Formula  Space group  Theory  Result
Pt12Mn3Hf  P4/mmm, no. 123  r2SCAN  hafnium 5d occupation number per atom 2.9; occupied Hf 5d band center relative to the Fermi level -3.91 eV; manganese 3d occupation number per atom 5.5; occupied Mn 3d band center relative to the Fermi level -2.88 eV; platinum 5d occupation number per atom 9.0; occupied Pt 5d band center relative to the Fermi level -3.49 eV
Np2PaNa3N6  C2/m, no. 12  r2SCAN  neptunium 5f occupation number per atom 3.8; occupied Np 5f band center relative to the valence band maximum -1.22 eV; nitrogen 2p occupation number per atom 3.8; occupied N 2p band center relative to the valence band maximum -2.75 eV
Ga3Mg7  C2/m, no. 12  r2SCAN  gallium 4s occupation number per atom 1.7; occupied Ga 4s band center relative to the Fermi level -6.23 eV; gallium 4p occupation number per atom 3.5; occupied Ga 4p band center relative to the Fermi level -2.54 eV
MgPt3Ga2  P6/mmm  r2SCAN  platinum 5d occupation number per atom 9.1; occupied Pt 5d band center relative to the Fermi level -3.81 eV; gallium 4s occupation number per atom 1.2; occupied Ga 4s band center relative to the Fermi level -7.05 eV; gallium 4p occupation number per atom 2.2; occupied Ga 4p band center relative to the Fermi level -4.06 eV
CaY2CBi  P4/mmm, no. 123  r2SCAN  yttrium 4d occupation number per atom 2.1; carbon 2p occupation number per atom 3.6; occupied C 2p band center relative to the Fermi level -2.36 eV; bismuth 6s occupation number per atom 1.7; occupied Bi 6s band center relative to the Fermi level -11.75 eV; bismuth 6p occupation number per atom 4.1
C13H11N3O2  P-1  r2SCAN+rVV10  carbon 2p occupation number per atom 2.6; occupied C 2p band center relative to the valence band maximum -5.34 eV; hydrogen 1s occupation number per atom 0.7; occupied H 1s band center relative to the valence band maximum -5.94 eV; oxygen 2p occupation number per atom 4.4; occupied O 2p band center relative to the valence band maximum -4.28 eV
LiK3Si4  Pnma, no. 62  r2SCAN  potassium 3p occupation number per atom 6.0; occupied K 3p band center relative to the valence band maximum -14.57 eV; silicon 3p occupation number per atom 3.1; occupied Si 3p band center relative to the valence band maximum -1.78 eV
In8Ag2Cu3  Cmmm, no. 65  r2SCAN  copper 3d occupation number per atom 9.7; occupied Cu 3d band center relative to the Fermi level -3.51 eV; silver 4d occupation number per atom 9.7; occupied Ag 4d band center relative to the Fermi level -5.75 eV; indium 5s occupation number per atom 1.2; occupied In 5s band center relative to the Fermi level -5.66 eV
C3H4CuN3S  P21/c, no. 14  r2SCAN+rVV10  copper 3d occupation number per atom 9.8; occupied Cu 3d band center relative to the valence band maximum -1.15 eV; carbon 2p occupation number per atom 2.4; occupied C 2p band center relative to the valence band maximum -7.15 eV; nitrogen 2p occupation number per atom 3.1; occupied N 2p band center relative to the valence band maximum -6.24 eV
Rb4HBr2Cl  P2/m  r2SCAN+rVV10  rubidium 4p occupation number per atom 6.0; occupied Rb 4p band center relative to the valence band maximum -10.30 eV; hydrogen 1s occupation number per atom 1.6; occupied H 1s band center relative to the valence band maximum -0.12 eV; bromine 4p occupation number per atom 5.8; occupied Br 4p band center relative to the valence band maximum -1.95 eV
TiCaSe3  P63/mmc, no. 194  r2SCAN+rVV10  titanium 3d occupation number per atom 2.7; occupied Ti 3d band center relative to the Fermi level -2.89 eV; selenium 4p occupation number per atom 4.8; occupied Se 4p band center relative to the Fermi level -2.84 eV
Sn5O25P6  R-3, no. 148  r2SCAN  oxygen 2p occupation number per atom 5.0; occupied O 2p band center relative to the valence band maximum -2.57 eV
ZnAu2MgSr2  Ibam, no. 72  r2SCAN  gold 5d occupation number per atom 9.8; occupied Au 5d band center relative to the Fermi level -4.86 eV; zinc 3d occupation number per atom 10; occupied Zn 3d band center relative to the Fermi level -7.48 eV
CrMo2Ta  F-43m, no. 216  r2SCAN  tantalum 5d occupation number per atom 3.9; occupied Ta 5d band center relative to the Fermi level -2.38 eV; molybdenum 4d occupation number per atom 5.2; occupied Mo 4d band center relative to the Fermi level -2.57 eV; chromium 3d occupation number per atom 5.1; occupied Cr 3d band center relative to the Fermi level -1.65 eV
Sn3CuPd4La2  P-4m2, no. 115  r2SCAN  lanthanum 5d occupation number per atom 2.0; occupied La 5d band center relative to the Fermi level -2.15 eV; lanthanum 4f occupation number per atom 0.1; occupied La 4f band center relative to the Fermi level -1.71 eV; palladium 4d occupation number per atom 9.3; occupied Pd 4d band center relative to the Fermi level -3.25 eV
Eu3SiO6  Cmc21, no. 36  r2SCAN  europium 5d occupation number per atom 1.1; occupied Eu 5d band center relative to the Fermi level -4.18 eV; europium 4f occupation number per atom 6.4; occupied Eu 4f band center relative to the Fermi level -0.92 eV; silicon 3p occupation number per atom 0.9; occupied Si 3p band center relative to the Fermi level -6.00 eV